Computed values

CsCl-type thallium(I) iodide by r²SCAN+rVV10 → G_Hill 10.32 GPa, VRH Young's modulus 26.93 GPa, E − E(Cmcm) 9.33 meV per atom, Poisson's ratio (Voigt–Reuss–Hill average) 0.304, polycrystalline P-wave velocity 2.220 km s⁻¹
rock salt indium(III) nitride (space group Fm-3m), at the lattice parameters of ZrN by GGA-PBEsol → G_Hill 125.6 GPa, VRH Young's modulus 320.3 GPa, elastic constant C11 394.0 GPa, elastic constant C12 159.5 GPa, elastic constant C44 131.4 GPa
CdMnSe2 (space group Cm) by PET-OMat-S (machine-learned potential) → G_Hill 13.02 GPa, VRH Young's modulus 35.67 GPa, Poisson's ratio (Voigt–Reuss–Hill average) 0.370, polycrystalline P-wave velocity 3.597 km s⁻¹, polycrystalline transverse sound velocity 1.636 km s⁻¹, θ_D from elastic constants 181.3 K
ScTaO4 (scandium tantalate) (space group P2/c), at the lattice parameters of DyTaO4 by GGA-PBEsol → G_Hill 50.28 GPa, VRH Young's modulus 130.9 GPa, Poisson's ratio (Voigt–Reuss–Hill average) 0.302, polycrystalline P-wave velocity 5.178 km s⁻¹, polycrystalline transverse sound velocity 2.760 km s⁻¹
Cd4Se3Te (space group Pmm2) by LDA → G_Hill 16.07 GPa, VRH Young's modulus 43.77 GPa, Poisson's ratio (Voigt–Reuss–Hill average) 0.362, polycrystalline P-wave velocity 3.570 km s⁻¹, polycrystalline transverse sound velocity 1.659 km s⁻¹
MoTaAs3 (space group C2/m) by PET-MAD-S 1.6 (machine-learned potential) → G_Hill 72.13 GPa, VRH Young's modulus 176.9 GPa
ordered HgS0.25Se0.25Te0.5 (space group P4/mmm) by SevenNet-l3i5 (machine-learned potential) → G_Hill 13.70 GPa, VRH Young's modulus 37.64 GPa, elastic constant C11 69.46 GPa, elastic constant C12 39.41 GPa, elastic constant C13 40.54 GPa, elastic constant C33 66.32 GPa
Cs4ClBr3 (space group Cmmm) by PET-MAD-S 1.6 (machine-learned potential) → G_Hill 9.84 GPa, VRH Young's modulus 24.02 GPa
Y2BiSbO7 (space group Imma) by MACE-MPA-0 (machine-learned potential) → G_Hill 74.77 GPa, VRH Young's modulus 190.7 GPa, Poisson's ratio (Voigt–Reuss–Hill average) 0.275, polycrystalline P-wave velocity 6.047 km s⁻¹, polycrystalline transverse sound velocity 3.367 km s⁻¹, θ_D from elastic constants 460.9 K
CdTe (cadmium telluride) (space group P6_422) by SevenNet-0 (machine-learned potential) → G_Hill 10.17 GPa, VRH Young's modulus 27.84 GPa, Poisson's ratio (Voigt–Reuss–Hill average) 0.369, polycrystalline P-wave velocity 2.825 km s⁻¹, polycrystalline transverse sound velocity 1.287 km s⁻¹, θ_D from elastic constants 135.4 K; vs measured: CdTe (F-43m): shear modulus 14.2 GPa, Young's modulus 37.3 GPa, longitudinal speed of sound 3.08 km/s; CdTe (cubic, F-43m): Debye temperature 160 K; CdTe (zincblende, F-43m): Poisson's ratio 0.41, transverse speed of sound 1.7 km/s (300 K)
AgCu2Al (space group P-6m2) by EAM (force field) → G_Hill 27.89 GPa, VRH Young's modulus 76.84 GPa, elastic constant C11 157.2 GPa, elastic constant C12 101.8 GPa, elastic constant C13 73.63 GPa, elastic constant C33 137.9 GPa
ScAl5N6 (space group R3) by GGA-PBE → G_Hill 96.73 GPa, VRH Young's modulus 245.9 GPa, elastic constant C11 327.8 GPa, elastic constant C12 137.3 GPa, elastic constant C13 112.0 GPa
ZrSiO4 (space group Cmmm) by MACE-MPA-0 (machine-learned potential) → G_Hill 116.7 GPa, VRH Young's modulus 298.8 GPa; vs measured: ZrSiO4 (zircon, I41/amd): shear modulus 109 GPa (single crystal, 298 K, isotropic average, nonmetamict), Young's modulus 226 GPa (ceramic, 293 K, sintered thin rods)
KSrNbPO6 (space group F-43m) by MACE-MPA-0 (machine-learned potential) → G_Hill 90.78 GPa, VRH Young's modulus 231.3 GPa, elastic constant C11 265.4 GPa, elastic constant C12 123.1 GPa, elastic constant C44 106.9 GPa, Poisson's ratio (Voigt–Reuss–Hill average) 0.274
CoNiSn2 (space group Pnnm) by MACE-MPA-0 (machine-learned potential) → G_Hill 41.81 GPa, VRH Young's modulus 111.9 GPa
CrMnB8 (space group C2/m) by MACE-MPA-0 (machine-learned potential) → G_Hill 206.3 GPa, VRH Young's modulus 503.6 GPa, Poisson's ratio (Voigt–Reuss–Hill average) 0.220, polycrystalline P-wave velocity 11.56 km s⁻¹, polycrystalline transverse sound velocity 6.924 km s⁻¹, θ_D from elastic constants 1167 K